Calculated properties

compound	space group	case	theory	frequency of the lowest Γ-point optical mode (negative values denote imaginary frequencies) [cm⁻¹]
Li$_2$GeSe$_3$	Imm2	(001) plane strained biaxially by +2%	PBEsol+D3	40.76